DFT results

| formula | symmetry | system | functional | remark | formation energy [eV/atom] |
|---|---|---|---|---|---|
| manganese aluminum telluride (Mn3AlTe6) | Pm, No. 6 | - | LDA | doubtful: it includes the strain energy of another functional's geometry | -0.06 |
| TiTa2NiAl8 intermetallic | Pmm2, No. 25 | - | r²SCAN | - | -0.32 |
| Y3PdMg2 intermetallic | P4/mmm, No. 123 | - | PET-OMat-S (machine-learned potential) | - | -0.36 |
| Ag3Sn2 | C2/m | - | WC | doubtful: it includes the strain energy of another functional's geometry | 0.07 |
| Cu2GeSn3O6 | Cm | - | PBEsol | doubtful: it relaxed to a cell whose proportions differ from the given one's by over 8% | -1.07 |
| cobalt aluminum germanide (Co2AlGe) | Fm-3m, No. 225 | - | WC | - | -0.39 |
| Nb2SiSTe | P3m1 | - | optB88-vdW | - | -0.56 |
| Ta2InSe2S2 | Cc, No. 9 | Cc order with 71% unlike pairs | LDA | doubtful: it includes the strain energy of another functional's geometry | -0.99 |